Calculated properties

Ru (space group P63/mmc), adsorbed atomic N on the (0001) surface, unreconstructed, with the B step (close-packed, with a triangular microfacet), on the vicinal (01-19) surface with terraces 10.5 Å wide on average, between A and B steps in turn, one N per 8.1 Å of step, with N at the step, in an hcp hollow, bonded to 2 Ru of the terrace and 1 Ru of the step's foot
functional: RPBE on rescaled PBEsol geometries
remark: not checked against measurements
energy relative to its best terrace site: 0.50 eV